| crystal | space group | system | theory | remark | result |
|---|---|---|---|---|---|
| NaTl | - | (110)-oriented film, film thickness ~8 Å | r2SCAN meta-GGA | - | density of states within about 0.2 eV of the Fermi level 0.634 states/eV per atom |
| CaF2-type CoSi2(110) surface | - | 9.4 Å thick film | DFT (PBEsol) | - | density of states within about 0.2 eV of the Fermi level 0.558 states/eV per atom |
| MoS4Ta | Pm | 2D form, 2-layer | PBE+D3(BJ) | - | density of states within about 0.2 eV of the Fermi level 0.438 states/eV per atom |
| MoW | - | (001)-oriented film, film thickness ~9 Å, {110}-oriented with respect to the parent cubic axes, Ru in place of the outermost Mo | r2SCAN meta-GGA | - | density of states within about 0.2 eV of the Fermi level 0.995 states/eV per atom |
| Al2Ge2S5 | P-3m1 | - | rev-vdW-DF2 | doubtful | density of states within about 0.2 eV of the Fermi level 0.030 states/eV per atom |
| lautite (AsCuS) | - | (001)-oriented surface, 10.7 Å thick film | RPBE | - | density of states within about 0.2 eV of the Fermi level 0.426 states/eV per atom |
| C3Hf2Ta(10-10) surface | P-3m1 | 8.3 Å thick film | DFT (PBEsol) | - | density of states within about 0.2 eV of the Fermi level 0.332 states/eV per atom |
| alpha-OTi(010) surface | C2/m | 4.1 Å thick film | DFT (PBEsol) | - | density of states within about 0.2 eV of the Fermi level 0.506 states/eV per atom |
| AgAs2 | Pnnm | - | DFT (PBEsol) | - | density of states within about 0.2 eV of the Fermi level 0.256 states/eV per atom |
| InLaRh2Sb | I4mm | - | DFT (PBEsol) | - | density of states within about 0.2 eV of the Fermi level 0.697 states/eV per atom |
| L21 FeRu2Sn(110) surface | - | 8.7 Å thick film | DFT (PBEsol) | - | density of states within about 0.2 eV of the Fermi level 1.034 states/eV per atom; spin polarisation near the Fermi level 25.03 %; largest spin moment on one atom 2.887 μB |
| NiSi(010) surface | Pmmn | 14.7 Å thick film | DFT (PBE) | - | density of states within about 0.2 eV of the Fermi level 0.329 states/eV per atom |
| AlSe4V | P2/m | 2D form, 2-layer | DFT-LDA | doubtful | density of states within about 0.2 eV of the Fermi level 0.392 states/eV per atom |
| AuInSn | C2/m | (110) surface, 10.7 Å film | DFT (PBE) | - | density of states within about 0.2 eV of the Fermi level 0.467 states/eV per atom |
| Li3SnZn | R3m | - | DFT (PBEsol) | - | density of states within about 0.2 eV of the Fermi level 0.201 states/eV per atom |
| Ag2Si2Sr | I4/mmm | - | r2SCAN+D3(BJ) | - | density of states within about 0.2 eV of the Fermi level 0.286 states/eV per atom |
| Ti4SiPd | P-6m2 | (11-20) surface, 6.7 Å film | PW91 | - | density of states within about 0.2 eV of the Fermi level 1.672 states/eV per atom |
| GeNi2Si(010) surface | P21/m | 8.5 Å thick film | DFT (PBE) | - | density of states within about 0.2 eV of the Fermi level 0.420 states/eV per atom |
| Hf3CN2 | P-3m1 | (10-10) surface, 11.2 Å film | DFT (PBE) | - | density of states within about 0.2 eV of the Fermi level 0.256 states/eV per atom |
| ε-NTi2 | P42/mnm | - | DFT (PBEsol) | - | density of states within about 0.2 eV of the Fermi level 0.475 states/eV per atom |
| C2Ge2Si3Ta(11-20) surface | P3m1 | 8.4 Å thick film | DFT (PBEsol) | - | density of states within about 0.2 eV of the Fermi level 0.305 states/eV per atom |
| Hf2SSe2Te | Pm | 2D form, 1-layer slab | DFT-LDA | doubtful | density of states within about 0.2 eV of the Fermi level 0.116 states/eV per atom |
| InSc2(10-10) surface | P63/mmc | 8.6 Å thick film | DFT-LDA | - | density of states within about 0.2 eV of the Fermi level 1.030 states/eV per atom |
| MoTe2 | P21/m | sheet, 2 layers | rev-vdW-DF2 | - | density of states within about 0.2 eV of the Fermi level 0.315 states/eV per atom |